Calculated properties

Within DFT (r2SCAN), monoclinic Sc₆As₅Te (C2/m, monoclinic) is found to have a bulk modulus of 88 GPa.
Within DFT (r2SCAN), cubic intermetallic YIn₇ (Fm3̄m, cubic) is found to have a bulk modulus of 50 GPa.
Within DFT (r2SCAN), rhombohedral Al₂Ti₅N₃ (aluminum titanium nitride) (R3̄m, rhombohedral) is found to have a bulk modulus of 182 GPa.
Within DFT (r2SCAN), orthorhombic intermetallic PtAg₃ (Pmmm, orthorhombic) is found to have a bulk modulus of 136 GPa.
perovskite-type Rh₃PrB was studied in DFT (r2SCAN), where its bulk modulus equals 182 GPa.
Within DFT (r2SCAN), tetragonal intermetallic Ti₄Re₃Ni (P4/mmm, tetragonal) is found to have a bulk modulus of 217 GPa.
Within DFT (r2SCAN), trigonal TiYSbO₆ (P312, trigonal) is found to have a bulk modulus of 162 GPa.
monoclinic Al₃Mg₂KSi₂O₁₀F₂ (C2, monoclinic) was studied in DFT (r2SCAN), where its bulk modulus equals 62 GPa.
tetragonal PbDy₂O₂ (lead dysprosium oxide) (I4/mmm, tetragonal) was studied in DFT (r2SCAN), where its bulk modulus equals 69 GPa.
Li5MgIn2 (R-3m) was studied in DFT (r2SCAN), where its bulk modulus equals 30 GPa.
Within DFT (r2SCAN), orthorhombic ThRh₅As₂ (thorium rhodium arsenide) (Immm, orthorhombic) is found to have a bulk modulus of 197 GPa.
Ho2CdTe4 (Fd-3m) was studied in DFT (r2SCAN), where its bulk modulus equals 45 GPa.
orthorhombic NiRh₂Te₂ (nickel rhodium telluride) (Ibam, orthorhombic) was studied in DFT (r2SCAN), where its bulk modulus equals 139 GPa.
trigonal Rb₃YB₂O₆ (P3̄m1, trigonal) was studied in r2SCAN+rVV10, where its bulk modulus equals 56 GPa.
triclinic LiTl₄F₅ (lithium thallium fluoride) (P1̄, triclinic) was studied in r2SCAN+rVV10, where its bulk modulus equals 17 GPa.
Within DFT (r2SCAN), Ti3Pt2Zn (P-3m1) is found to have a bulk modulus of 162 GPa.
cubic MgSc₂O₄ (magnesium scandium oxide) (Fd3̄m, cubic) was studied in r2SCAN+rVV10, where its bulk modulus equals 159 GPa.
Heusler MnPd₂Ge (Fm3̄m, cubic) was studied in DFT (r2SCAN), where its bulk modulus equals 149 GPa.
Within DFT-PBEsol, V3Cr2B6 (Cmmm) is found to have a bulk modulus of 305 GPa.
tetragonal CeTiGe (cerium titanium germanide) (I4/mmm, tetragonal) was studied in DFT (r2SCAN), where its bulk modulus equals 73 GPa.
tetragonal ordered Cd₀.₅Zn₀.₅Se (P4̄m2, tetragonal) was studied in DFT (r2SCAN), where its bulk modulus equals 58 GPa.
Within DFT-PBEsol, MnP-type RhAs is found to have a bulk modulus of 182 GPa.
Ho3Cu3Sb4 (I-43d) was studied in DFT (r2SCAN), where its bulk modulus equals 85 GPa.
Measurements on V3Ge (Pm-3n) find a bulk modulus of 168 GPa. Within DFT-PBEsol, A15-type V₃Ge is found to have a bulk modulus of 202 GPa.